{"formula": "In4Ga2P3As3", "sg": "Cm", "xc": "PET-MAD-S 1.6 (machine-learned potential)", "incompressibility [GPa]": 63}
{"formula": "Hg3S2Se", "sg": "I-4m2", "xc": "GGA-PBEsol", "heat of formation [eV per atom]": -0.18}
{"formula": "SnGeO4", "sg": "I4_1md", "xc": "GGA-PBE", "V/N [Å^3/atom]": 11.1}
{"formula": "CsSbSe2", "sg": "P2/c", "xc": "GGA-PBE", "mass per unit volume [g/cc]": 4.055, "mean NN distance [Å]": 2.841, "cell parameter a [Å]": 7.271, "b [Å]": 7.278, "cell parameter along the c axis [Å]": 13.56, "angle β between the conventional lattice vectors a and c [°]": 109.6, "experimental value": "CsSbSe2 (P21/c): density 4.92 g/cm³ (direct density measurement)"}
{"formula": "As2SiO5", "sg": "Cmc21", "xc": "GGA-PBE", "remark": "doubtful", "b [Å]": 5.035}
{"formula": "delafossite CuRhO2", "sg": "R-3m", "xc": "GLLB-SC", "mh* (harmonic average over directions) [m₀]": 2.148}
{"formula": "BaCrSb2", "sg": "I4/mmm", "case": "-1.2% uniaxial strain along [100]", "xc": "MACE-MPA-0 (machine-learned potential)", "V/N [Å^3/atom]": 30.9}
{"formula": "KBiZr2O6", "sg": "Pmm2", "xc": "LDA", "remark": "doubtful: it includes the strain energy of another functional's geometry", "heat of formation [eV per atom]": -2.85}